crystal  system  method  remark  result
neutral Ba atom interacting with a neutral Hg atom in vacuum  unrestricted formalism, lowest electronic state obtained  scalar-relativistic LDA  unlike r2SCAN's  net number of unpaired spins at a separation of 3 Å 0.00
an isolated pair of neutral Ru and Ba atoms  lowest electronic state found, spin-unrestricted  scalar-relativistic r2SCAN  -  net number of unpaired spins at a separation of 1 Å 0.00; net number of unpaired spins at a separation of 1.1 Å 0.00; net number of unpaired spins at a separation of 1.2 Å 0.00; net number of unpaired spins at a separation of 1.3 Å 0.00; net number of unpaired spins at a separation of 1.4 Å 0.00; net number of unpaired spins at a separation of 1.5 Å 0.00
neutral P atom interacting with a neutral Sn atom in vacuum  unrestricted formalism, lowest electronic state obtained  scalar-relativistic r2SCAN  -  net number of unpaired spins at a separation of 0.6 Å 1; net number of unpaired spins at a separation of 0.7 Å 1; net number of unpaired spins at a separation of 0.8 Å 1; net number of unpaired spins at a separation of 0.9 Å 1; net number of unpaired spins at a separation of 1 Å 1; net number of unpaired spins at a separation of 1.1 Å 1
neutral Mo atom interacting with a neutral Sb atom in vacuum  unrestricted formalism, lowest electronic state obtained  scalar-relativistic r2SCAN  spin-contaminated, so the true ground state's may differ  net number of unpaired spins at a separation of 1.4 Å 1; net number of unpaired spins at a separation of 2.2 Å 3; net number of unpaired spins at a separation of 2.4 Å 3
neutral Co atom interacting with a neutral Cs atom in vacuum  unrestricted formalism, lowest electronic state obtained  scalar-relativistic r2SCAN  spin-contaminated, so the true ground state's may differ  net number of unpaired spins at a separation of 0.4 Å 0.00; net number of unpaired spins at a separation of 0.5 Å 0.00
neutral Ba atom interacting with a neutral Lu atom in vacuum  unrestricted formalism, lowest electronic state obtained  scalar-relativistic r2SCAN  -  net number of unpaired spins at a separation of 1.1 Å 1; net number of unpaired spins at a separation of 1.2 Å 1; net number of unpaired spins at a separation of 1.3 Å 5; net number of unpaired spins at a separation of 1.4 Å 5; net number of unpaired spins at a separation of 1.5 Å 5; net number of unpaired spins at a separation of 1.6 Å 3
an isolated pair of neutral Sr and Rh atoms  lowest electronic state found, spin-unrestricted  scalar-relativistic ωB97M-V  unlike r2SCAN's  net number of unpaired spins at a separation of 0.4 Å 3
neutral K atom interacting with a neutral Au atom in vacuum  unrestricted formalism, lowest electronic state obtained  scalar-relativistic r2SCAN  -  net number of unpaired spins at a separation of 2.2 Å 0.00; net number of unpaired spins at a separation of 2.4 Å 0.00
neutral Cd atom interacting with a neutral La atom in vacuum  unrestricted formalism, lowest electronic state obtained  scalar-relativistic r2SCAN  spin-contaminated, so the true ground state's may differ  net number of unpaired spins at a separation of 0.6 Å 1; net number of unpaired spins at a separation of 1 Å 1
neutral P atom interacting with a second neutral P atom in vacuum  unrestricted formalism, lowest electronic state obtained  scalar-relativistic r2SCAN  -  net number of unpaired spins at a separation of 0.125 Å 0.00; net number of unpaired spins at a separation of 0.15 Å 0.00; net number of unpaired spins at a separation of 0.2 Å 0.00; net number of unpaired spins at a separation of 0.25 Å 0.00; net number of unpaired spins at a separation of 0.3 Å 2; net number of unpaired spins at a separation of 0.35 Å 2
neutral Be atom interacting with a neutral Ti atom in vacuum  unrestricted formalism, lowest electronic state obtained  scalar-relativistic Hartree-Fock  unlike r2SCAN's  net number of unpaired spins at a separation of 0.1 Å 4; net number of unpaired spins at a separation of 0.15 Å 0.00; net number of unpaired spins at a separation of 0.2 Å 0.00; net number of unpaired spins at a separation of 0.25 Å 0.00; net number of unpaired spins at a separation of 1.4 Å 4; net number of unpaired spins at a separation of 1.8 Å 6
an isolated pair of neutral V and Tl atoms  lowest electronic state found, spin-unrestricted  scalar-relativistic LDA  unlike r2SCAN's  net number of unpaired spins at a separation of 1.1 Å 2; net number of unpaired spins at a separation of 1.3 Å 4
neutral Zn atom interacting with a neutral Cs atom in vacuum  unrestricted formalism, lowest electronic state obtained  scalar-relativistic r2SCAN  -  net number of unpaired spins at a separation of 1.3 Å 1; net number of unpaired spins at a separation of 1.4 Å 1; net number of unpaired spins at a separation of 1.5 Å 1; net number of unpaired spins at a separation of 1.6 Å 1; net number of unpaired spins at a separation of 1.8 Å 1; net number of unpaired spins at a separation of 2 Å 1
neutral In atom interacting with a neutral Au atom in vacuum  unrestricted formalism, lowest electronic state obtained  scalar-relativistic ωB97M-V  unlike r2SCAN's  net number of unpaired spins at a separation of 0.6 Å 2
an isolated pair of neutral Sn and Os atoms  lowest electronic state found, spin-unrestricted  scalar-relativistic r2SCAN  -  net number of unpaired spins at a separation of 1.8 Å 2; net number of unpaired spins at a separation of 2 Å 2; net number of unpaired spins at a separation of 2.2 Å 2
neutral S atom interacting with a neutral Sr atom in vacuum  unrestricted formalism, lowest electronic state obtained  scalar-relativistic MP2  unlike r2SCAN's  net number of unpaired spins at a separation of 1.2 Å 0.00; net number of unpaired spins at a separation of 1.4 Å 0.00